DFT results

* gaseous TiCl: PBE0-D3(BJ) magnitude of the dipole moment 4.05 D, highest occupied molecular orbital (HOMO) energy -5.20 eV, computed HOMO-LUMO energy gap 3.21 eV, ZPE correction to the electronic energy 2.4 kJ/mol, S° at T = 298 K 251 J/(mol K), harmonic vibrational frequency of the most intense IR band 407 cm^-1
* isolated H⁰–B⁰ atom pair, lowest electronic state found, positive if the B end is positive: scalar-relativistic r2SCAN dipole at 0.6 Å internuclear separation -2.57 D, dipole at 0.7 Å internuclear separation -2.60 D, dipole at 0.8 Å internuclear separation -2.54 D, dipole at 0.9 Å internuclear separation -2.41 D, dipole at 1 Å internuclear separation -2.23 D
* gaseous SbMe2(OiPr): PBE0-D3(BJ) magnitude of the dipole moment 0.92 D, highest occupied molecular orbital (HOMO) energy -6.60 eV, computed HOMO-LUMO energy gap 6.08 eV, ZPE correction to the electronic energy 446.3 kJ/mol, S° at T = 298 K 445 J/(mol K), harmonic vibrational frequency of the most intense IR band 1163 cm^-1
* gaseous Ga(PMe3)Cl3, from the crystal with space group P21/m, 2 formula units per primitive cell, hypothetical packing copied from the Al analogue: rev-vdW-DF2 net dipole moment 8.51 D, harmonic wavenumber of the lowest-frequency vibrational mode 24 cm^-1, average gallium–chlorine bond length 2.180 Å, average gallium–phosphorus bond length 2.385 Å